First-principles data

DFT-r2SCAN gives the (110) surface of tetragonal Pt4Ni5 (#139) a surface energy of 1.9 J/m2.

DFT-r2SCAN gives Dy6Ni2Pb (Immm) a mean ε2 of the transitions between bands from 800 to 2500 nm of 37.9, a mean absorption of a small sphere in water from 700 to 1350 nm of 5.6 μm² per μm³ and a mean absorption of a small sphere in water from 400 to 700 nm of 17.0 μm² per μm³.

DFT-r2SCAN gives the (132) surface of orthorhombic Hg2MgSe3 (#44) a surface energy of 0.3 J/m2.

r²SCAN+rVV10 predicts that monoclinic strontium aluminum fluoride (#14) has a shear modulus of 37 GPa and a Young's modulus of 95 GPa.